Computed values

Ge(111) with a single bromine atom chemisorbed on each first-layer germanium atom, etch step (*Ge)3GeBr + HF(g) → (*Ge)2GeBrF + *GeH (HF breaking the Ge-Ge back bond), 1.25 nm² cell
functional: r²SCAN+rVV10
remark: other bonds change too; the product probably lies well above its usual form
vibrational zero-point correction to the product energy with respect to the infinitely separated reactants: 0.01 eV

pristine bixbyite Y₂O₃(111) surface, ligand transfer O* + SiF4 → O-SiF3* + F*, which hands F to a top Y atom (originally bonded to 5 O), 1.94 nm² cell
functional: r²SCAN+rVV10
remark: the ligand ends on another atom
zero-point contribution to the reaction energy, referenced to the separated reactants and taken to the product: 0.01 eV

α-cristobalite SiO₂(101) surface with 4.9 single silanol groups/nm², reaction B-O-H* + AlMe3 → B-O-AlMe2* + CH4 (next cycle's ligand exchange; following O-H* + BCl3 → O-BCl2* + HCl and then O-BCl2* + H2O → O-BCl(OH)* + HCl and then O-BCl(OH)* + H2O → O-B(OH)2* + HCl; the grafted B is bonded to one O of the surface), 1.63 nm² cell
functional: r²SCAN+rVV10
remark: other bonds change too
ZPE correction to the reaction energy from separated reactants to separated products: 0.08 eV

Nb₂O₅ in the amorphous state, reaction Nb-O + HBr → Nb-Br + H-O of one molecule with one Nb-O bond, at one 2.09 Å bond picked for a low transition state, with the attacked Nb bonded to 5 O, and the leaving O to 2 Nb at an angle of 127° to the bond
functional: r²SCAN+rVV10
remark: a learned potential made the glass; other bonds change too; the molecule falls apart with no barrier; the attacked bond doesn't fully break
ΔZPE of reaction (vs. free molecule + bare glass): 0.15 eV

Ru(101̄0) with a terrace Cl coverage of 1.1 nm⁻², etch step *RuO2 + *Cl → RuO2Cl(g) (the Ru is an adatom, and takes Cl from the terrace), 0.92 nm² cell
functional: r²SCAN+rVV10
remark: r2SCAN+rVV10's magnetism here may be an artefact; the open-shell product is less sure
zero-point vibrational energy correction to the reaction energy, final state the separated products: -0.03 eV

La₂Hf₂O₇ in the amorphous state, reaction Hf-O + H2 → Hf-H + H-O of one molecule with one Hf-O bond, at one 1.98 Å bond picked for a low transition state, with the attacked Hf bonded to 6 O, and the leaving O to 1 Hf and 2 La at angles of 106° and 128° to the bond
functional: r²SCAN+rVV10
remark: a learned potential made the glass; other bonds change too; the attacked bond doesn't fully break; the energy may include a settling of the glass
ΔZPE of reaction (vs. free molecule + bare glass): 0.23 eV

Si(111), with one F on each top Si atom, etch step (*Si)3SiF + Br(g) → (*Si)2SiBrF + *Si• (Br• breaking the Si-Si back bond), 1.15 nm² cell
functional: r²SCAN+rVV10
remark: its electronic state is in doubt; without the halogen atom's spin-orbit coupling
zero-point contribution to the reaction energy, referenced to the separated reactants and taken to the product: 0.01 eV

amorphous InGaZnO₄ with a surface OH density of 6.9 nm⁻², reaction O-SnCl3* + H2O → O-SnCl2(OH)* + HCl (co-reactant's ligand exchange; following O-H* + SnCl4 → O-SnCl3* + HCl; the grafted Sn is bonded to one O and one OH of the surface), 1.16 nm² cell
functional: r²SCAN+rVV10
remark: one patch of a glass that a learned potential made
ZPE correction to the reaction energy from separated reactants to separated products: -0.05 eV

Zn₂SiO₄ in the amorphous state, reaction Si-O + HCl → Si-Cl + H-O of one molecule with one Si-O bond, at one 1.63 Å bond picked as typical, with the attacked Si bonded to 4 O, and the leaving O to 1 Si and 2 Zn at angles of 122° and 129° to the bond
functional: r²SCAN+rVV10
remark: a learned potential made the glass; other bonds change too; the molecule falls apart with no barrier
ΔZPE of reaction (vs. free molecule + bare glass): 0.17 eV

clean La₂O₃(0001) (hexagonal polymorph), etch step SOCl2(g) → Cl (on 2 La) + SOCl (on 1 La and 1 O), with the surface's La-O formed (SOCl2 breaking its S-Cl bond), 1.20 nm² cell
functional: r²SCAN+rVV10
vibrational zero-point correction to the product energy with respect to the infinitely separated reactants: 0.07 eV